First-principles data

Calculations on Cl_O in amorphous In-Ga-Zn-O (In:Ga:Zn = 1:1:2) (O site with initial bond lengths O–Zn 1.94 and 2.00 Å, O–In 2.12 Å, O–Ga 2.14 Å, Fermi level at the CBM, chemical potentials from ½Cl2 and ½O2) with HSE06 (relaxed in HSE06) (remark: a learned potential made the glass; not checked against measurements; one site in one model; includes a lasting rearrangement of the glass) yield a formation energy (charge -1) of 3.27 eV.